{"formula": "SnS2", "sg": "P-3m1", "case": "1T polytype, in tension along [2-1-10], other stresses relaxed", "xc": "r2SCAN+rVV10", "remark": "not checked against measurements; approximate; only a few wavevectors were tested", "true stress at the first instability (by a soft phonon) [GPa]": 10.8, "engineering tensile strain at the first instability [%]": 17.1}
{"formula": "CSi", "sg": "No. 216", "case": "uniaxial deformation normal to the (100) planes, Poisson effect suppressed", "xc": "DFT-r2SCAN", "remark": "not checked against measurements; approximate; only a few wavevectors were tested", "true stress at the first instability (by a soft phonon) [GPa]": 93.5, "engineering tensile strain at the first instability [%]": 32.1}
{"formula": "CW", "sg": "No. 187", "case": "WC prototype, isotropic in-plane tensile strain in (10-10), out-of-plane dimension relaxed", "xc": "DFT-r2SCAN", "remark": "not checked against measurements; approximate; only a few wavevectors were tested", "true stress at the first instability (an elastic one) [GPa]": 61.7, "engineering biaxial strain at the first instability [%]": 10.4}